GGA-PBEsol gives fcc Co (1 1 1) (8.1 Å slab) (remark: doubtful: it includes the strain energy of another functional's geometry) a surface energy σ of 2.39 J/m^2. Experimentally, Co (Fm-3m) has a mean surface energy of 2.282 J/m² (high temperature, near melting point).

optB88-vdW gives a neutral V_W center in trigonal NbWS2Se2 (P3m1) (24-atom host supercell) a DOS near EF (about ±0.4 eV) of 0.670 states/eV per atom.